Computed values

- Mg4Zn2S3Se3 (P3m1, No. 156): r2SCAN meta-GGA elastic Debye temperature 297.5 K
- H3F2 (P1, No. 1), at 3 GPa: DD-r²SCANH calculated smallest direct gap 14.95 eV